{"formula": "rock-salt CdS", "case": "ε_[111] = +0.5%, uniaxial", "xc": "MACE-MPA-0 (machine-learned potential)", "energy relative to the unstrained structure [meV/atom]": 0.128, "uniaxial tensile stress (negative in compression) [GPa]": 0.396}
{"formula": "In2AlGaSe4", "sg": "I-42m, tetragonal", "xc": "r2SCAN+SOC", "volume [Å^3/atom]": 25.7}
{"formula": "La2CdPbO4Br2", "sg": "Amm2, orthorhombic", "xc": "HSE06", "remark": "doubtful: it includes the strain energy of another functional's geometry", "energy relative to the composition-weighted average of LaPbO2Br and LaCdO2Br in their I4mm forms [meV/atom]": -3.005}
{"formula": "Ta4Cr3", "sg": "P6/mmm", "case": "+2.4% uniaxial strain along [0001]", "xc": "PBEsol", "lowest Γ-point phonon frequency excluding acoustic modes (imaginary reported as negative) [cm⁻¹]": 107.9}
{"formula": "Hf6MoWCo4", "sg": "I4/mmm", "xc": "PET-OMat-S (machine-learned potential)", "bulk modulus [GPa]": 158}
{"formula": "Ti2MnTl", "sg": "P4/mmm", "xc": "BEEF-vdW", "calculated band-gap energy [eV]": 0.00}
{"formula": "Si5GeP8", "sg": "R-3m, rhombohedral", "xc": "PBEsol", "near-Fermi-level density of states (DOS, window half-width ≈ 0.4 eV) [states/eV per atom]": 0.376, "highest Γ-point phonon frequency of the simulation cell [cm⁻¹]": 438.9, "energy relative to the composition-weighted average of Ge3P4 and Si3P4 in their Fd-3m forms [meV/atom]": 11.18}
{"formula": "FeCoNi2", "sg": "P4/mmm, tetragonal", "case": "+2% biaxial strain parallel to (001), zero out-of-plane strain", "xc": "MACE-MPA-0 (machine-learned potential)", "energy relative to the unstrained structure [meV/atom]": 11.61, "average in-plane stress (tensile positive) [GPa]": 7.853}